When RuRe₂O₆ (Pbcn) (element: Ru) is calculated with r²SCAN, the mean screening shift of Ru 3d5/2 is 0.03 eV.